Computed values

[DFT (PBEsol)] KB2AsO6 (R-3, #148): E_f = -2.00 eV atom⁻¹
[r2SCAN meta-GGA] ordered Mg0.2Hg0.4Cd0.4S (Imm2, #44): E_f = -0.75 eV atom⁻¹
[HSE06 hybrid DFT] Sn2MnO4 (P4_2/mbc, #135) (remark: not the ground state): E_f = -1.40 eV atom⁻¹
[r2SCAN meta-GGA] Co2PdAl3 (P4/mmm, #123): E_f = -0.64 eV atom⁻¹